Calculated properties

HSE06 hybrid DFT gives Mg on the B site adjacent to C on the B site (Mg_B–C_B) in c-BN a magnetic moment (q = +1) of 1 μB, a magnetic moment (q = 0) of 0 μB and a magnetic moment (q = -2) of 0 μB. r2SCAN meta-GGA predicts that the (100) face of BaGe2P2 (space group P4_2mc, no. 105) (outermost layer a half layer of Ba, subsurface Ge, from the bulk band edges) has an E_vac − E_CBM of 1.38 eV. r2SCAN meta-GGA gives the (110) surface of BaNi2Si2 (space group Cmcm) (ending in 2 Si over BaNi2) a surface energy per unit area of 1.24 J m-2. r²SCAN with HSE06 band edges predicts that Cl on the O site (Cl_O) in La2SiO5 (space group C2/c, no. 15) (site 4e, (x, y, z) = (0, 0.25, 0.25), μ limit with the lowest defect E_form) (remark: further charges may be stable) has an energy of formation for net charge +1 with the electron chemical potential at the VBM of -2.33 eV. r²SCAN with HSE06 band edges gives interstitial O in Y3IrO6 (space group R-3) (remark: further charges may be stable) a ZPL energy for electron capture by the -1 charge state of 2.56 eV, a relaxation energy E_rel (electron capture, initial charge -1) of 1.37 eV, a photoluminescence peak energy for radiative recombination of a conduction-band electron with the defect in charge state -1 of 1.19 eV and an emission bandwidth at 300 K for electron capture by a center of charge -1 of 0.68 eV. r2SCAN meta-GGA gives the In–Ni antisite pair in LaNi2In (space group Pmma, no. 51) (charge: 0) a close anti-site pair energy of 1.21 eV. HSE06 hybrid DFT predicts that the (110) face of NiCrO4 (space group Cmcm, no. 63) (outermost layer O, subsurface Cr and 2 O, from the bulk band edges) has an ionisation energy of 10.05 eV. HSE06 hybrid DFT gives As_i migration in corundum Al2O3 (space group R-3c, no. 167) (1- charge state) an Em (3D) of 1.23 eV. r2SCAN meta-GGA gives the (0001) face of YbHgSn (space group P6_3mc, no. 186) (outermost layer a half layer of Yb, subsurface Sn) a work function φ of 2.96 eV. r²SCAN on a learned potential's paths gives V_O migration in WO3 (space group P2_1/c, no. 14) (ion charge: -2, path: the easiest) a migration barrier of 0.61 eV. r2SCAN meta-GGA gives the (101) face of L10 CoPt (outermost layer CoPt, subsurface CoPt) a surface energy per unit area of 1.83 J m-2. r²SCAN with HSE06 band edges predicts that Li on the Be site (Li_Be) in MgBeO2 (space group Pna2_1, no. 33) (remark: further charges may be stable) has a ZPL energy for electron capture by the 0 charge state of 4.50 eV, a relaxation energy E_rel (electron capture, initial charge 0) of 1.34 eV, a mean phonon energy of the q → q − 1 electron-capture transition with q = 0 of 84 meV, a lower bound on the Huang–Rhys factor S for electron capture in charge state 0 of 16.0, a classical nonradiative multiphonon (NMP) barrier for electron capture in charge state 0 of 1.85 eV and a photoluminescence peak energy for radiative recombination of a conduction-band electron with the defect in charge state 0 of 3.15 eV. r2SCAN meta-GGA gives the (001) face of foordite (SnNb2O6) (outermost layer O, subsurface O and O) a change in distance of the outermost O atoms from the slab midplane on relaxation of 0.06 Å. PBE0 gives Ge on In's site next to N on O's site in bixbyite In2O3 (space group Ia-3) (remark: the host may rearrange around Ge_In–N_O(+5); Ge_In–N_O(+5) may not be converged) a trap level Et − Ev (3+/5+) of 0.90 eV. r²SCAN+rVV10 predicts that ScPSe3 (space group R-3, no. 148) has a shortest P–P distance of 2.26 Å, a nearest-neighbour P–Se distance of 2.29 Å and a nearest-neighbour Sc–Se distance of 2.71 Å. r²SCAN+rVV10 with HSE06 band edges predicts that Ce on Al's site in Al2SiTe (space group I-42d) (in the growth that favours it most) has an energy of formation for net charge +2 with the electron chemical potential at the VBM of 2.42 eV, an energy of formation for net charge +1 with the electron chemical potential at the VBM of 2.64 eV, an energy of formation for net charge 0 with the electron chemical potential at the VBM of 3.20 eV, an energy of formation for net charge -1 with the electron chemical potential at the VBM of 4.85 eV and an energy of formation for net charge -2 with the electron chemical potential at the VBM of 6.72 eV. r2SCAN meta-GGA predicts that S on the C site adjacent to P on the Si site (S_C–P_Si) in 4H-SiC has a lowest obtained energy ΔE_min at 3.61 Å defect spacing and charge +3, measured from the closest-pair configuration of -0.59 eV. r²SCAN with HSE06 band edges predicts that Cl on the O site (Cl_O) in Bi12SnO20 (space group I23, no. 197) (8c site (0.19, 0.19, 0.19), most favorable growth conditions for this defect) has an energy of formation for net charge +1 with the electron chemical potential at the VBM of -0.81 eV and an energy of formation for net charge -1 with the electron chemical potential at the VBM of 5.32 eV. r²SCAN with HSE06 band edges gives interstitial Ba in Ba2HfO4 (space group I4/mmm) a number of unpaired electrons in the +2 charge state of 0.00, a number of unpaired electrons in the +1 charge state of 1 and a number of unpaired electrons in the 0 charge state of 0.00. r²SCAN with HSE06 band edges gives interstitial H in SrP2 (space group P21/c) a ZPL energy for electron capture by the 0 charge state of 0.80 eV and a relaxation energy E_rel (electron capture, initial charge 0) of 0.91 eV. r2SCAN meta-GGA predicts that the (010) face of Cu3PSe3S (space group Cm, no. 8) (outermost layer a half layer of CuSe, subsurface CuPSeS) has a work function φ of 5.39 eV. r2SCAN meta-GGA gives the (120) face of Ba4SrF10 (space group I4/m, no. 87) (outermost layer Ba4SrF10, subsurface Ba4SrF10, from the bulk band edges) an ionisation energy of 7.18 eV. r²SCAN with HSE06 band edges gives Li in an interstitial position (Li_i) in RbHSO4 (space group Pc, no. 7) (optimal growth conditions for forming the defect) (remark: further charges may be stable) an energy of defect formation with the Fermi level at the gap centre of 2.15 eV. r2SCAN meta-GGA predicts that the (0001) face of HfTiP (space group P-62m, no. 189) (outermost layer Hf3P, subsurface Ti3P2) has a work function φ of 3.90 eV. r2SCAN meta-GGA predicts that a random alloy of Ba0.75Sr0.25Cu2O2 (space group I41/amd) has a cell volume per atom of 16.0 Å3/atom. r²SCAN with HSE06 band edges predicts that an O monovacancy (V_O) in SrSnO3 (space group Cmcm, no. 63) (multiplicity 4, Wyckoff letter c, fractional position 0, 0.93, 0.25) has an emission linewidth at 300 K for hole capture by the +1 charge state of 0.60 eV. PBE0 gives Ca on Hf's site next to Zr on Hf's site in monoclinic HfO2 (space group P21/c) (remark: the host may rearrange around Ca_Hf–Zr_Hf(0); the host may rearrange around Ca_Hf(0)) a binding energy (energy released on pairing) for (Ca_Hf–Zr_Hf)^{0} from Ca_Hf^{0} + Zr_Hf^{0} of 0.03 eV. r²SCAN+rVV10 with HSE06 band edges gives P on the Si site (P_Si) in CsSmSiS4 (space group P2_12_12_1, no. 19) (remark: 4f levels left out) a trap level Et − Ev (1-/1+) of 2.74 eV and a trap depth Ec − Et (1-/1+) of 1.08 eV. r2SCAN meta-GGA gives the (31-2) face of monoclinic FeGe (outermost layer FeGe2, subsurface 2 Fe) an azimuthally averaged tensile surface stress of 2.3 N/m. r²SCAN+rVV10 with HSE06 band edges gives Sn on the In site (Sn_In) in In3AlSb4 (space group I-42m, no. 121) (defect at 4d (0, 0.5, 0.25), synthesis conditions under which it forms most readily) an energy of formation for net charge +1 with the electron chemical potential at the VBM of -0.20 eV, an energy of formation for net charge 0 with the electron chemical potential at the VBM of 0.62 eV and an energy of formation for net charge -1 with the electron chemical potential at the VBM of 2.12 eV. r2SCAN meta-GGA predicts that a randomly mixed alloy of Zr5Ge1.5Pt1.5 (space group P6_3/mcm, no. 193) has a mean nearest-neighbour Zr–Ge distance of 2.89 Å, a mean nearest-neighbour Zr–Pt distance of 2.90 Å, a mean nearest-neighbour Ge–Ge distance of 3.36 Å, a mean nearest-neighbour Ge–Pt distance of 3.41 Å and a mean nearest-neighbour Pt–Pt distance of 3.10 Å. r2SCAN meta-GGA gives the (100) surface of Sr2AgIrO6 (space group P-1) (ending in O over O and O) a change in distance of the outermost O atoms from the slab midplane on relaxation of -0.44 Å.